DFT results

Q: What does DFT (PBEsol) give for Pr-substituted polar orthorhombic Hf0.5Zr0.5O2 with Pr on 6.25% of cation sites and 1.56% of the O sites vacant to compensate it (cell and ions relaxed to zero stress, single Hf15Zr15Pr2O63 SQS cell, single-domain state, 1 along the long axis, 3 along P measured from the fluorite phase) (remark: not checked against measurements)?
A: The piezoelectric charge coefficient (d33) is -2.8 pm/V, the piezoelectric charge coefficient (d31) is -2.1 pm/V, the piezoelectric charge coefficient (d32) is -2.9 pm/V, the piezoelectric charge coefficient (d15) is -3.3 pm/V, the piezoelectric charge coefficient (d24) is 8.5 pm/V and the d33,f of a substrate-clamped film along the c axis is -4.40 pm/V.

Q: What does r²SCAN+rVV10 give for polar orthorhombic (Pca21) ZrO2 with N on 1.56% of the anion sites and Cl on 1.56% of the anion sites (stress-free, Zr32O62NCl cell, single domain, axis 1 the long one and 3 along the polarization as counted from fluorite) (remark: not checked against measurements)?
A: The piezoelectric charge coefficient (d33) is -2.6 pm/V, the piezoelectric charge coefficient (d31) is -2.7 pm/V, the piezoelectric charge coefficient (d32) is -3.3 pm/V, the piezoelectric charge coefficient (d15) is -3.2 pm/V, the piezoelectric charge coefficient (d24) is 8.3 pm/V and the d33,f of a substrate-clamped film along the c axis is -4.46 pm/V.

Task: estimate the hybrid DFT (HSE06) result for polar orthorhombic (space group No. 29) Hf0.5Zr0.5O2 co-substituted with Gd (6.25% of cation sites) and Ge (3.12% of cation sites) plus compensating O-site vacancies (1.56% of O sites) (cell and ions relaxed to zero stress, single Zr15Hf14Gd2GeO63 SQS cell, single-domain state, 1 along the long axis, 3 along P measured from the fluorite phase) (remark: not checked against measurements; functionals disagree widely).
Answer: piezoelectric charge coefficient (d33) -0.5 pm/V and d33,f of a substrate-clamped film along the c axis -1.96 pm/V